Computed values

Q: What does DD-PBE0 on HSE06 geometries give for an Au–Bi defect pair (Au_{Si}–Bi_{Si}) in Si (charge +1, spin 3/2, about C3v symmetry, nucleus: Si with 4 Si at 2.34 to 2.36 Å, 3.91 Å from the atom with the most spin, mean of 6 alike) (remark: the ground state is unsure; the isotropic part lacks core polarization)?
A: The Si-29 contact hyperfine constant is -2.23 MHz and the axial spin-dipolar term b of the ²⁹Si A-tensor (A∥ = a_iso + 2b) is -1.29 MHz.

Q: What does HSE06 give for a Mg–N defect pair (Mg_{Si}–N_{C}) in 4H-SiC (P6_3mc) (4H polytype, charge 0, spin 1/2, on the hexagonal site of C and the quasi-cubic site of Si, about C1 symmetry, nucleus: Si with 4 C at 1.85 to 1.88 Å, 1.85 Å from the atom with the most spin, mean of 2 alike) (remark: the isotropic part lacks core polarization)?
A: The Si-29 contact hyperfine constant is 27.6 MHz and the axial spin-dipolar term b of the ²⁹Si A-tensor (A∥ = a_iso + 2b) is -0.71 MHz.